(111) L12 NbRu3 surface, 6.7 Å film
functional: DFT (PBE)
mean distance to the nearest neighbour: 2.676 Å
distance between the film's outermost nuclei: 4.356 Å
shortest distance between two atoms: 2.653 Å

(0001) ilmenite-type LN surface (space group R-3), 9.5 Å film
functional: DFT (r2SCAN)
ionization potential: 7.04 eV